DFT results

GGA-PBEsol gives PtPd2Te3Se3 in P3m1 a density of states within about 0.4 eV of the Fermi level of 0.426 states/eV per atom. GGA-PBEsol predicts that Be8HfZr3 in Fmmm has a density of states within about 0.4 eV of the Fermi level of 0.676 states/eV per atom, a shear modulus (Hill average) of 98.84 GPa, a Young's modulus (Hill average) of 235.0 GPa, a highest zone-centre vibration of the computed cell of 608.3 cm⁻¹, an energy of mixing from Be2Hf and Be2Zr in the P6/mmm structure of 0.418 meV/atom and a Poisson's ratio (Hill average) of 0.189. rVV10 predicts that the Cu_Mg defect (site 1 of 4) in rhombohedral LaMg8Ca3 in R3m (1 in 32) has a density of states within about 0.4 eV of the Fermi level of 0.748 states/eV per atom. HSE gives orthorhombic IrNi3La2Ge4 in Cmm2 a density of states within about 0.4 eV of the Fermi level of 0.442 states/eV per atom. HSE predicts that the Fe_Ru defect (site 1 of 2) in trigonal Co5RhRu2 in P3m1 (25% Fe) has a density of states within about 0.4 eV of the Fermi level of 0.395 states/eV per atom, a spin polarisation near the Fermi level of -23.45 %, a net spin moment of the cell of 28.13 μB and a largest spin moment on one atom of 3.262 μB. HSE12s predicts that the neutral Xe_i defect in orthorhombic Zn3AuSr4 in Pmm2 (32-atom cell) has a density of states within about 0.4 eV of the Fermi level of 0.661 states/eV per atom. DFT-LDA predicts that the neutral Va_Ga defect in tetragonal GaPdRhBa2 in P4/nmm (30-atom cell) has a density of states within about 0.4 eV of the Fermi level of 0.486 states/eV per atom. r²SCAN gives the neutral Va_Ti defect in hexagonal AlCuTi in P-6m2 (36-atom cell) a density of states within about 0.4 eV of the Fermi level of 0.713 states/eV per atom. r²SCAN predicts that the Zr_Hf defect (site 3 of 3) in trigonal TaHf5C4N2 in P-3m1 (1 in 15) has a density of states within about 0.4 eV of the Fermi level of 0.178 states/eV per atom. HSE predicts that the N_O defect (next to 1 Cu) in orthorhombic CuBa2O3 in Immm (6.67% N) has a density of states within about 0.4 eV of the Fermi level of 0.068 states/eV per atom. vdW-DF3-opt2 gives monoclinic Al19MgMo4 in C2 (far pair) a density of states within about 0.4 eV of the Fermi level of 0.238 states/eV per atom. DFT-LDA predicts that Li substituting for Au (7-fold site) in Au3Sn2Sb2 in C2/m (1 in 12) has a density of states within about 0.4 eV of the Fermi level of 0.429 states/eV per atom. rVV10 gives Zn substituting for Ta (14-fold site) in Ta2Se in P4/nmm (1 in 16) a density of states within about 0.4 eV of the Fermi level of 0.591 states/eV per atom. GGA-PBEsol predicts that a neutral Al-on-Ni antisite in MgPtNiAl in F-43m (32-atom cell) has a density of states within about 0.4 eV of the Fermi level of 0.434 states/eV per atom. HSE gives the neutral Ga_i defect in hexagonal Ga3CaBa3 in P63/mmc (42-atom cell) a density of states within about 0.4 eV of the Fermi level of 0.485 states/eV per atom. r²SCAN+D3(BJ) gives Ti3C2As in P63/mmc a density of states within about 0.4 eV of the Fermi level of 0.417 states/eV per atom. AM05 gives the Si_Ge defect in cubic V6GeSb in Pm-3 (1 in 4) a density of states within about 0.4 eV of the Fermi level of 1.141 states/eV per atom. HSE predicts that the neutral O_i defect in cubic Cu3Ti4O12 in Im-3 (38-atom cell) has a density of states within about 0.4 eV of the Fermi level of 0.268 states/eV per atom. HSE gives the Cr_Ta defect in cubic TaC (1 in 16) a density of states within about 0.4 eV of the Fermi level of 0.269 states/eV per atom, a spin polarisation near the Fermi level of 0.44 % and a largest spin moment on one atom of 2.461 μB. r²SCAN+SOC gives Bi substituting for Sn (site 1 of 2) in a sheet of Sn3Se4 (1 in 12) (remark: doubtful: the cells may differ in a second way, such as a distortion that only some of them made, so their differences needn't come from the stated change) a density of states within about 0.4 eV of the Fermi level of 0.393 states/eV per atom. r²SCAN predicts that trigonal Pt3Sn2S3Se7 in P3m1 has a density of states within about 0.4 eV of the Fermi level of 0.114 states/eV per atom. r²SCAN gives the neutral Ir_Fe defect (next to 4 Fe and 4 Ir) in cubic IrFe2Ti in F-43m (32-atom cell) a density of states within about 0.4 eV of the Fermi level of 0.479 states/eV per atom, a spin polarisation near the Fermi level of -19.45 %, a net spin moment of the cell of 38.33 μB and a largest spin moment on one atom of 3.057 μB. MS0 predicts that tetragonal Zn8InMg3Ca2 in P-4m2 (remark: doubtful) has a density of states within about 0.4 eV of the Fermi level of 0.286 states/eV per atom. HISS predicts that monoclinic MoHf10Ge5 in Pm (middle pair) has a density of states within about 0.4 eV of the Fermi level of 0.465 states/eV per atom.